compound, space group, case, theory, remark, formation energy at the VBM for charge state +4 [eV], formation energy at the VBM for charge state +3 [eV], formation energy at the VBM for charge state +2 [eV]
N2O3Ti3, "Cmcm, #63", "Ti_i center, at the chemical potentials of the host's decomposition phases", r2SCAN with HSE06 band edges, further charges may be stable, -5.75, -3.90, -1.84